| formula | space group | system | theory | result |
|---|---|---|---|---|
| Zr2TiCu | P42/mmc | - | r²SCAN+SOC | near-Fermi-level density of states (DOS, window half-width ≈ 0.2 eV) 1.193 states/eV per atom |
| CaHOBr | P63mc | - | vdW-DF2 | formation enthalpy -2.31 eV/atom |
| PdRu7Si4 | I-42m | - | r²SCAN | incompressibility 226 GPa |
| ScAuC2 | Amm2 | in the ScNiC2 lattice | TM | near-Fermi-level density of states (DOS, window half-width ≈ 0.2 eV) 0.226 states/eV per atom; mean magnitude of the group velocity on the Fermi surface 4.497 10⁵ m/s |